Calculated properties

formula; symmetry; method; static refractive index n(0); optical dielectric constant; index of refraction n for 589 nm light; optical anisotropy Δn in the long-wavelength limit; Δn at 589 nm; Abbe value
monoclinic TmCrCl6; No. 5; r2SCAN+U+rVV10 shifted to the HSE06 gap; 1.84; 3.40; 1.88; 0.040; 0.044; 28
orthorhombic Ba2Fe6O11; No. 58; r2SCAN+U shifted to the HSE06 gap; 2.04; 4.14; 2.11; 0.014; 0.021; 17